First-principles data

Within rev-vdW-DF2, the reaction Ir(cod)(Cp)* → Ir(Cp)* + cod* on Ir(211) precovered with 7.7 NH per nm² (1.82 nm² cell, cod: 1,5-cyclooctadiene) (remark: this method missed its lab check on clean surfaces' barriers; an adsorbate's ring lies on the surface, and has nearly left its metal; DFT didn't follow the whole path) is found to have an activation barrier from the adsorbed reactant of 2.45 eV.